Computed values

intermetallic Pd3Cu12Au in P4/mmm, No. 123 was studied in r2SCAN, where its reflectance at 450 nm equals 57 %, its reflectance at 550 nm equals 64 %, its reflectance at 633 nm equals 69 % and its reflectance at 650 nm equals 70 %.
Within r2SCAN+rVV10, francium americium bromide (FrAmBr6) in R-3m, No. 166 is found to have a ⟨V_Bader⟩(Fr) of 41.2 Å³, a ⟨V_Bader⟩(Am) of 18.2 Å³ and a ⟨V_Bader⟩(Br) of 39.3 Å³.
Within r2SCAN+U, MgMnP2O7 in P-1 is found to have a ⟨V_Bader⟩(Mg) of 4.8 Å³, a ⟨V_Bader⟩(Mn) of 10.8 Å³, a ⟨V_Bader⟩(P) of 2.7 Å³ and a ⟨V_Bader⟩(O) of 14.3 Å³.
Within r2SCAN+U, MnAsO2 in P-1, No. 2 is found to have an average Bader charge of Mn of 1.78 e, an average Bader charge of As of 0.67 e and an average Bader charge of O of -1.23 e.